Calculated properties

Formula & Case & Theory & Remark & Result \\
\hline
amorphous InGaZnO4 with 6.9 OH per nm² & O atom (in C4H11O3Si; bonded to H and Si; accepting an H bond from O, donating an H bond to O) of the adsorbed product of the step O-Si(OEt)3* + H2O → O-Si(OH)(OEt)2* + EtOH (earlier: Si(OEt)4 binds at O-H and loses OEt as EtOH), coverage 0.86 per nm² & r2SCAN ΔSCF on r2SCAN+rVV10 geometries & its lab check passed, but had no case like this; one small patch, and a learned potential made the glass; the surface is metastable, as it has a lower form; the product may have lower forms & core-level O 1s binding energy (from the vacuum level of the adsorbate-free surface, calibrated to one measured line) 536.35 eV; core-level O 1s binding-energy shift (relative to the substrate's own line) 1.80 eV; initial-state part of the O 1s shift (relative to the substrate's own line) 0.01 eV; final-state (screening) part of the O 1s shift (relative to the substrate's own line) 1.79 eV \\
HfO2 (amorphous, 6.7 surface F per nm²) & surface O atom (bonded to O and 3 Hf; 3.6 Å below the adsorbate-free surface's top heavy atom; one of 2 alike) beside reacted XeF2 (split into Xe (with no bond to the surface) and 2 × F (on Hf)), adsorption density 0.84 nm⁻² & r2SCAN ΔSCF on r2SCAN+rVV10 geometries & its lab check passed, but had no case like this; one small patch, and a learned potential made the glass; the surface is metastable, as it has a lower form; other products may be lower; less sure, as electrons probably drifted into a level that the hole pulls down & core-level O 1s binding energy (from the vacuum level of the adsorbate-free surface, calibrated to one measured line) 538.54 eV; core-level O 1s binding-energy shift (relative to the substrate's own line) 2.91 eV; final-state (screening) part of the O 1s shift (relative to the substrate's own line) 0.24 eV \\
hydroxylated (001) surface of anatase TiO2 with 4.7 terminal OH groups per nm² & surface O atom (bonded to Ti, and to Si of the adsorbate; accepting an H bond from O; 0.1 Å above the adsorbate-free surface's top heavy atom) beside the adsorbed product of the step O-H* + Si2Cl6 → O-Si(SiCl3)Cl2* + HCl (SiCl3 = trichlorosilyl), adsorption density 0.78 nm⁻² & r2SCAN ΔSCF on r2SCAN+rVV10 geometries & its lab check passed, but had no case like this; the real surface's full reconstruction is left out; the product may have lower forms & core-level O 1s binding energy (from the vacuum level of the adsorbate-free surface, calibrated to one measured line) 536.72 eV; core-level O 1s binding-energy shift (relative to the substrate's own line) 1.07 eV; initial-state part of the O 1s shift (relative to the substrate's own line) 0.17 eV; final-state (screening) part of the O 1s shift (relative to the substrate's own line) 0.90 eV \\
bare monoclinic ZrO2(-111) & surface O atom (bonded to 2 Zr, and to C of the adsorbate; level with the adsorbate-free surface's top heavy atom) beside intact adsorbed EtCOOH, coverage 0.75 per nm² & r2SCAN ΔSCF on r2SCAN+rVV10 geometries & its lab check passed, but had no case like this; at best metastable, as a reacted form is lower; a bond of the surface opens & core-level O 1s binding energy (from the vacuum level of the adsorbate-free surface, calibrated to one measured line) 536.53 eV; core-level O 1s binding-energy shift (relative to the substrate's own line) 1.38 eV; initial-state part of the O 1s shift (relative to the substrate's own line) 0.67 eV; final-state (screening) part of the O 1s shift (relative to the substrate's own line) 0.71 eV \\
amorphous Ta2O5 layer between (001)-oriented TiN electrodes with an additional 5.2 oxygen atoms per square nanometre & O atom (bonded to 2 Ta at 1.90 to 2.05 Å with an angle of 130°; 1.8 Å from the defect's centre; 3.2 Å into the amorphous Ta2O5 from the electrode's outer plane) at an O vacancy (1.9 Å into the amorphous Ta2O5 from the electrode's outer plane) in a stack & PBEsol ΔSCF on r2SCAN geometries & atoms' shifts narrowly missed their lab check; one small model of the interface; a lower structure may be missing; the oxide's binding energies are probably too high & core-level O 1s binding energy (from the Fermi level, calibrated to one measured line) 530.21 eV \\
bare, unpassivated amorphous Al2O3 & surface O atom (bonded to 2 Al, and to Al of the adsorbate; 0.2 Å above the adsorbate-free surface's top heavy atom) beside intact adsorbed AlCl3, adsorption density 0.90 nm⁻² & PBEsol ΔSCF on r2SCAN+rVV10 geometries & its lab check passed, but had no case like this; one small patch, and a learned potential made the glass; partly dissociated, with a bond stretched by over 18%; a bond of the surface opens & core-level O 1s binding energy (from the vacuum level of the adsorbate-free surface, calibrated to one measured line) 537.25 eV; core-level O 1s binding-energy shift (relative to the substrate's own line) 0.37 eV \\
Ta2O5 (amorphous, 4.7 surface OH per nm²) & surface O atom (bonded to 2 Ta, and to Al of the adsorbate; 1.9 Å below the adsorbate-free surface's top heavy atom) beside the adsorbed product of the step O-H* + AlMe2Cl → O-AlMeCl* + CH4, adsorption density 0.79 nm⁻² & HSE06 ΔSCF on r2SCAN+rVV10 geometries & its lab check passed, but had no case like this; one small patch, and a learned potential made the glass; the surface is metastable, as it has a lower form; the product may have lower forms & core-level O 1s binding energy (from the vacuum level of the adsorbate-free surface, calibrated to one measured line) 535.31 eV; core-level O 1s binding-energy shift (relative to the substrate's own line) -0.01 eV \\
Mo(110)/m-HfO2(010)/Mo(110) stack with 5.6 extra O atoms per nm² & O atom (bonded to 1 Mo at 2.01 Å and 2 Hf at 2.03 to 2.05 Å; 2.9 Å from the defect's centre; 1.9 Å into the monoclinic HfO2(010) from the electrode's outer plane) at N on O's site (1.7 Å into the monoclinic HfO2(010) from the electrode's outer plane) in a stack & r2SCAN ΔSCF & atoms' shifts narrowly missed their lab check; one small model of the interface; the oxide's binding energies are probably too high & core-level O 1s binding energy (from the Fermi level, calibrated to one measured line) 529.97 eV \\
Mo(110) (clean surface) & O atom (bonded to C and Hf) of intact adsorbed Hf(OtBu)4, adsorption density 0.65 nm⁻² & PBEsol ΔSCF on r2SCAN+rVV10 geometries & its lab check passed, but had no case like this & core-level O 1s binding energy (from the Fermi level, calibrated to one measured line) 531.19 eV \\
Ir(111)-(2×2) with 0.25 ML of O in fcc sites & O atom (in Cl3OW; bonded to W) of reacted WOCl4 (split into Cl3OW (on Ir and O) and Cl (on Ir)), adsorption density 0.98 nm⁻² & RPBE ΔSCF on r2SCAN+rVV10 geometries & its lab check passed, but had no case like this; other products may be lower & core-level O 1s binding energy (from the Fermi level, calibrated to one measured line) 530.34 eV \\
La2O3(0001) (hexagonal, hydroxylated, 10.0 OH/nm²) & surface O atom (bonded to 2 La, and to Ti of the adsorbate; level with the adsorbate-free surface's top heavy atom; one of 2 alike) beside the adsorbed product of the step O-H* + O-Ti(NMe2)3* → (O)2Ti(NMe2)2* + HNMe2 (earlier: Ti(NMe2)4 binds at O-H and loses NMe2 as HNMe2), adsorption density 0.83 nm⁻² & HSE06 ΔSCF on r2SCAN+rVV10 geometries & its lab check passed, but had no case like this; one of several forms of this termination; the surface is metastable, as it has a lower form; the product may have lower forms; a little less sure, as it converged slowly & core-level O 1s binding energy (from the vacuum level of the adsorbate-free surface, calibrated to one measured line) 533.11 eV \\
hydroxylated w-ZnO(0001) with a bridging OH coverage of 5.6 nm⁻² & O atom (in C5H13InNO; bonded to H and In, and to Zn of the surface; accepting an H bond from O) of the adsorbed product of the step O-InMe(dmp)* + H2O → O-In(OH)(dmp)* + CH4 (earlier: InMe2(dmp) binds at O-H and loses Me as CH4; dmp = 3-dimethylaminopropyl), adsorption density 0.92 nm⁻² & PBEsol ΔSCF on r2SCAN+rVV10 geometries & its lab check passed, but had no case like this; the slab has an unscreened polarization field; the slab's own field lowers the top's lines by roughly 0.2 eV against the substrate's; the product may have lower forms & core-level O 1s binding energy (from the vacuum level of the adsorbate-free surface, calibrated to one measured line) 534.14 eV; core-level O 1s binding-energy shift (relative to the substrate's own line) 0.61 eV \\
m-phase HfO2(010) film between TiN(001) contacts with 7.5 added oxygen atoms per square nanometer & O atom (bonded to 1 H at 0.99 Å, 1 Ti at 2.04 Å and 2 Hf at 2.25 to 2.51 Å; bonded to the added H; 2.2 Å into the monoclinic HfO2(010) from the electrode's outer plane) at interstitial H (2.1 Å into the monoclinic HfO2(010) from the electrode's outer plane) in a stack & PBEsol ΔSCF on r2SCAN geometries & atoms' shifts narrowly missed their lab check; one small model of the interface; the oxide's binding energies are probably too high & core-level O 1s binding energy (from the Fermi level, calibrated to one measured line) 531.19 eV \\
α-cristobalite SiO2(101) with 4.9 single silanols per nm² & surface O atom (bonded to Si, and to Si of the adsorbate; 0.3 Å below the adsorbate-free surface's top heavy atom) beside the adsorbed product of the step O-SiH2Me* + O3 → O-SiHMe(OOOH)* (earlier: SiH3Me binds at O-H and loses H as H2), coverage 0.61 per nm² & PBEsol ΔSCF on r2SCAN+rVV10 geometries & its lab check passed, but had no case like this; the product may have lower forms & core-level O 1s binding energy (from the vacuum level of the adsorbate-free surface, calibrated to one measured line) 537.83 eV; core-level O 1s binding-energy shift (relative to the substrate's own line) -0.11 eV \\
bare Pd(111) & O atom (bonded to C; O-C 1.14 Å; one of 3 alike) of intact adsorbed Mo(CO)6, coverage 0.95 per nm² & RPBE ΔSCF on r2SCAN+rVV10 geometries & its lab check passed, but had no case like this; at best metastable, as a reacted form is lower; a charge-transfer final state, so the main line may lie higher & core-level O 1s binding energy (from the Fermi level, calibrated to one measured line) 532.33 eV \\
bare β-Ga2O3(010) & surface O atom (bonded to 4 Ga; 1.6 Å below the adsorbate-free surface's top heavy atom) beside reacted H2S (split into SH (on Ga) and H (on O)), coverage 0.73 per nm² & r2SCAN ΔSCF on r2SCAN+rVV10 geometries & its lab check passed, but had no case like this; the surface is metastable, as it has a lower form; other products may be lower & core-level O 1s binding energy (from the vacuum level of the adsorbate-free surface, calibrated to one measured line) 536.83 eV; core-level O 1s binding-energy shift (relative to the substrate's own line) 0.49 eV; initial-state part of the O 1s shift (relative to the substrate's own line) 0.77 eV; final-state (screening) part of the O 1s shift (relative to the substrate's own line) -0.28 eV \\
Pt(111), with a quarter layer of O in fcc hollows (2×2) & O atom (in C8H10O2Ru; bonded to C; the lower in binding energy of 2 such) of the adsorbed product of the step Ru(dmbd)(CO)3 → Ru(dmbd)(CO)2* + CO* (dmbd = 2,3-dimethylbutadiene), coverage 0.94 per nm² & r2SCAN ΔSCF on r2SCAN+rVV10 geometries & its lab check passed, but had no case like this; the program warned about the relaxation's electronic state; the product may have lower forms & core-level O 1s binding energy (from the Fermi level, calibrated to one measured line) 531.00 eV \\
clean (100) surface of MgO & surface O atom (bonded to Mg, and to C of the adsorbate; 2.2 Å above the adsorbate-free surface's top heavy atom) beside reacted hexafluorobutadiene (split into C4F5 (on Mg and O) and F (on Mg)), adsorption density 0.71 nm⁻² & HSE06 ΔSCF on r2SCAN+rVV10 geometries & its lab check passed, but had no case like this; other products may be lower & core-level O 1s binding energy (from the vacuum level of the adsorbate-free surface, calibrated to one measured line) 536.10 eV; core-level O 1s binding-energy shift (relative to the substrate's own line) 2.41 eV \\
bare TiN(100) & O atom (in C5O5W; bonded to C) of the adsorbed product of the step W(CO)6 → W(CO)5* + CO*, coverage 0.86 per nm² & PBEsol ΔSCF on r2SCAN+rVV10 geometries & its lab check passed, but had no case like this; the program warned about the relaxation's electronic state; the product may have lower forms; a charge-transfer final state, so the main line may lie higher & core-level O 1s binding energy (from the Fermi level, calibrated to one measured line) 532.61 eV \\
Cu(111) (clean surface) & O atom (in Cl2MoO; bonded to Mo) of the adsorbed product of the step MoO2Cl2 → MoOCl2* + O*, adsorption density 1.14 nm⁻² & PBEsol ΔSCF on r2SCAN+rVV10 geometries & its lab check passed, but had no case like this; not fully relaxed in its magnetic state; the product may have lower forms & core-level O 1s binding energy (from the Fermi level, calibrated to one measured line) 530.58 eV \\
Al(111) (clean surface) & O atom (bonded to H and C, and to Al of the surface) of intact adsorbed HCOOH, adsorption density 0.91 nm⁻² & r2SCAN ΔSCF on r2SCAN+rVV10 geometries & its lab check passed, but had no case like this & core-level O 1s binding energy (from the Fermi level, calibrated to one measured line) 533.30 eV \\
F-covered Si(100)-p(2×1) with all dimers doubly occupied (one F per dimer Si) & O atom (in CO2; bonded to C, and to Si of the surface) of reacted CO2 (inserted into a surface Si-Si bond), adsorption density 0.85 nm⁻² & PBEsol ΔSCF on r2SCAN+rVV10 geometries & other products may be lower & core-level O 1s binding energy (from the vacuum level of the adsorbate-free surface, calibrated to one measured line) 538.38 eV \\
bare β-Si3N4(0001) & O atom (in C5MoO5; bonded to C; one of 3 alike) of reacted Mo(CO)6 (split into C5MoO5 (on N and Si) and CO (on N and Si)), coverage 0.67 per nm² & HSE06 ΔSCF on r2SCAN+rVV10 geometries & its lab check passed, but had no case like this; the surface is metastable, as it has a lower form; other products may be lower & core-level O 1s binding energy (from the vacuum level of the adsorbate-free surface, calibrated to one measured line) 538.41 eV \\
fluorinated (111) surface of cubic bixbyite Y2O3 with 3.1 bridging F atoms per nm² & O atom (in C2H3O2; bonded to C, and to Y of the surface) of reacted acetic acid (split into C2H3O2 (on Y) and H (on O)), adsorption density 0.52 nm⁻² & HSE06 ΔSCF on r2SCAN+rVV10 geometries & its lab check passed, but had no case like this; other products may be lower & core-level O 1s binding energy (from the vacuum level of the adsorbate-free surface, calibrated to one measured line) 536.77 eV; core-level O 1s binding-energy shift (relative to the substrate's own line) 2.85 eV \\
OH/H-terminated GaAs(110) (one OH on each top-layer Ga, one H on each top-layer As) & surface O atom (bonded to Ga, and to Si of the adsorbate; 0.1 Å below the adsorbate-free surface's top heavy atom) beside the adsorbed product of the step O-H* + SiH3(NiPr2) → O-SiH3* + HNiPr2, adsorption density 0.74 nm⁻² & r2SCAN ΔSCF on r2SCAN+rVV10 geometries & its lab check passed, but had no case like this; the surface is metastable, as it has a lower form; the product may have lower forms & core-level O 1s binding energy (from the vacuum level of the adsorbate-free surface, calibrated to one measured line) 535.38 eV \\
bare W(110) & O atom (bonded to C, and to W of the surface; one of 2 alike) of intact adsorbed tricarbonyl(1,3-cyclohexadiene)ruthenium, coverage 0.88 per nm² & RPBE ΔSCF on r2SCAN+rVV10 geometries & its lab check passed, but had no case like this; partly dissociated, with a bond stretched by over 18% & core-level O 1s binding energy (from the Fermi level, calibrated to one measured line) 530.79 eV \\
amorphous Al2O3 between W(110) electrodes with 6.2 more O per nm² & O atom (bonded to 3 Al at 1.78 to 1.92 Å; 2.5 Å from the defect's centre; 3.7 Å into the amorphous Al2O3 from the electrode's outer plane) at an O vacancy (1.4 Å outside the electrode's outer plane) in a stack & LAK ΔSCF on r2SCAN geometries & atoms' shifts narrowly missed their lab check; one small model of the interface; the stack has a lower, rebuilt form; the oxide's binding energies are probably too high & core-level O 1s binding energy (from the Fermi level, calibrated to one measured line) 532.07 eV \\